WCrSi4C6 in P3m1, No. 156 / PBEsol / electronic density of states near the Fermi level (within about 0.4 eV) 0.274 states/eV per atom / spin polarization P close to the Fermi level 15.40 % / maximum atom-resolved spin moment 1.819 μB
Ag2CrSe2F in Pmmn, No. 59, ferromagnetically ordered / r2SCAN / electronic density of states near the Fermi level (within about 0.4 eV) 0.087 states/eV per atom / spin polarization P close to the Fermi level 77.65 % / maximum atom-resolved spin moment 3.171 μB
Sr4In2Zn6Sn3Ge5 in Fmm2, No. 42 / r2SCAN+SOC (remark: doubtful) / electronic density of states near the Fermi level (within about 0.4 eV) 0.175 states/eV per atom
Nb2Mn3Pt in P63/mmc / r2SCAN / electronic density of states near the Fermi level (within about 0.4 eV) 0.920 states/eV per atom
Ta2NbS4 in Pm, No. 6 / optPBE-vdW / electronic density of states near the Fermi level (within about 0.4 eV) 0.428 states/eV per atom
Pt3AgAu in P1 / PBEsol / electronic density of states near the Fermi level (within about 0.4 eV) 0.887 states/eV per atom / configurational energy (Cm ordering taken as zero) -0.421 meV per atom
TiW3S4Se4 in P3m1, No. 156 / optB88-vdW+SOC / electronic density of states near the Fermi level (within about 0.4 eV) 0.155 states/eV per atom
ZnFe2O4 in I41/amd, No. 141 / WC / electronic density of states near the Fermi level (within about 0.4 eV) 0.629 states/eV per atom / maximum atom-resolved spin moment 3.511 μB [experimental value: ZnFe2O4 (spinel, Fd-3m): ordered moment = 4 μB (for Fe, extrapolated to 0 K)]